Simulation summary

Cd₂SeS (I4̄2d), (0 0 1)-oriented surface by r2SCAN+rVV10 -> specific surface energy 0.65 J/m^2
MgGa2SiN4 (Pmn21), (010) surface by r2SCAN+rVV10 -> specific surface energy 2.09 J/m^2
MgAl₂S₄ (magnesium thioaluminate) (Pnma), (1 2 1)-oriented surface by r2SCAN+rVV10 -> specific surface energy 0.76 J/m^2
Mo3Re2C (P4132), (110) surface by r²SCAN -> specific surface energy 2.92 J/m^2
NdFeGe2 (P21/m), (010) surface by r²SCAN -> specific surface energy 0.90 J/m^2
BeCdSn2As4 (I-4), (101) surface by r²SCAN (remark: may be polar) -> specific surface energy 0.77 J/m^2
TiRhSi (Pnma), (1 1 0)-oriented surface by r²SCAN -> specific surface energy 2.41 J/m^2
Ti₅Te₄ (I4/m), (1 1 0)-oriented surface by GGA-PBEsol -> specific surface energy 0.52 J/m^2
Ti₃V₂Si₃ (P6₃/mcm), (0001)-oriented surface by r²SCAN -> specific surface energy 2.30 J/m^2
FeSn₂ (iron distannide) (P6₂22), (101̄0)-oriented surface by r²SCAN -> specific surface energy 0.68 J/m^2
A15 Ti₃Hg (Pm3̄n), (1 1 1)-oriented surface by r²SCAN -> specific surface energy 2.02 J/m^2
Nb₂CuSi₂ (Immm), (0 1 1)-oriented surface by r2SCAN+rVV10 -> specific surface energy 2.26 J/m^2
AlSi3C3N (Pm), (001) surface by r²SCAN (remark: may be polar) -> specific surface energy 2.42 J/m^2
Pb₃O₄ (red lead) (Pbam), (1 1 0)-oriented surface by r²SCAN -> specific surface energy 0.22 J/m^2
Sr₄V₄O₁₁ (C2/m), (1 0 1)-oriented surface by r²SCAN -> specific surface energy 1.11 J/m^2
spinel MnFe2O4 (Fd-3m), (310) surface by r2SCAN+U -> specific surface energy 1.44 J/m^2
FeCrTeO6 (P-421m), (101) surface by r²SCAN -> specific surface energy 1.44 J/m^2
CaNiIn₂ (Cmcm), (0 4 1)-oriented surface, non-spin-polarized by r2SCAN+rVV10 -> specific surface energy 1.09 J/m^2
ScCr(BO₃)₂ (R3̄), (011̄2)-oriented surface by r²SCAN -> specific surface energy 1.29 J/m^2
olivine-type LiScGeO₄, (3 0 1)-oriented surface by r2SCAN+U -> specific surface energy 1.23 J/m^2
Ti₃C₂S (P6₃/mmc), (0001)-oriented surface by r2SCAN+rVV10 -> specific surface energy 1.77 J/m^2
CaCu₂O₄ (I4₁/a), (0 0 1)-oriented surface by r2SCAN+U -> specific surface energy 1.43 J/m^2
Hf₄ZnN₂ (Cmcm), (1 3 0)-oriented surface by r2SCAN+rVV10 -> specific surface energy 2.14 J/m^2
Fe10Al6B (P-31m), (10-11) surface by r²SCAN -> specific surface energy 2.01 J/m^2